## Ca3Pd6Sb5 (Pmmn), neutral Ca vacancy, Ca-rich
r²SCAN results
defect formation energy: 3.19 eV

## Y6Pd2Zn (Immm), point defect V_Zn^{0}, Zn-rich
r²SCAN results
defect formation energy: 1.55 eV

## G-phase Hf6Co7Al16, point defect V_Co^{0}, Co-rich
r²SCAN results
defect formation energy: 1.40 eV

## BaRu2O6 (P-31m), point defect V_O^{0}, O-rich
r²SCAN results
defect formation energy: 3.23 eV

## Pd2MnIn (Fm-3m), point defect V_In^{0}, In-rich
r²SCAN results
defect formation energy: 2.43 eV

## Mn6N5 (C2/m), point defect V_N^{0}, N-rich
r²SCAN results
defect formation energy: 0.79 eV

## Sr2Ag6In (P-3m1), neutral Sr vacancy, Sr-rich
PBEsol results
defect formation energy: 2.58 eV

## K6MnTe4 (P63mc), neutral Te vacancy, Te-rich
r2SCAN+rVV10 results
defect formation energy: 4.16 eV

## Hf2Ti2N3 (C2/m), point defect V_N^{0}, N-rich
r²SCAN results
defect formation energy: 3.94 eV

## PtSnSe (P213), point defect V_Se^{0}, Se-rich
r2SCAN+rVV10 results
defect formation energy: 3.27 eV

## LaAu2Si2 (I4/mmm), neutral La vacancy, La-rich
r²SCAN results
defect formation energy: 4.60 eV

## CaNi7O12 (Im-3), neutral O vacancy, O-rich
r²SCAN results
defect formation energy: 1.92 eV

## La2NiO4 (P42/ncm), point defect V_O^{0}, O-rich
r2SCAN+U results
defect formation energy: 5.13 eV

## Ca3AuN (Pm-3m), point defect V_N^{0}, N-rich
r²SCAN results
defect formation energy: 2.36 eV

## Hg2GeTe4 (I-4), neutral Te vacancy, Te-rich
r²SCAN results
defect formation energy: 1.13 eV

## MnIr2 (Immm), neutral Ir vacancy, Ir-rich
r²SCAN results
defect formation energy: 1.74 eV